DFT results

Calculations on ErLa2O4Cl in P4/mmm with DFT-r2SCAN (remark: not the ground state) yield a net magnetic moment of 0.4 μB per atom.